Calculated properties

Task: estimate the r2SCAN+rVV10 result for an isolated slab with 8 metal-atom layers built from bulk ferroelectric Pca21 Hf$_{0.5}$Zr$_{0.5}$O$_{2}$ in the (111) orientation (spontaneous polarization along c, Hf/Zr/Hf/Zr plane sequence, top and bottom surfaces each with 4 H$_{2}$O added per 45 Å²) (remark: not checked against measurements).
Answer: mean cation Bader charge in cation layer 7 (counted from the polarization's positive face) 2.67 e and mean cation Bader charge in cation layer 8 (counted from the polarization's positive face) 2.68 e

Q: What does r2SCAN+rVV10 give for a free-standing ($\bar{1}$01) slab of monoclinic (P21/c) HfO$_{2}$ with 8 cation layers (double-sided H$_{2}$O adsorption, 5 per side per 35 Å² cell) (remark: not checked against measurements; some molecules are loosely bound and turn easily; sensitive to the arrangement of H)?
A: The mean cation Bader charge in cation layer 7 (counted from the face with the higher vacuum level) is 2.65 e and the mean cation Bader charge in cation layer 8 (counted from the face with the higher vacuum level) is 2.65 e.

Q: What does r2SCAN+rVV10 give for a free-standing (101) film of 8 cation layers cut from polar orthorhombic (Pca21) ZrO2 (polar axis c, with 3 HCl taken up on each face per 37 Å² cell) (remark: not checked against measurements; it may have no barrier to the lower form; only metastable)?
A: The mean cation Bader charge in cation layer 7 (counted from the polarization's positive face) is 2.70 e and the mean cation Bader charge in cation layer 8 (counted from the polarization's positive face) is 2.62 e.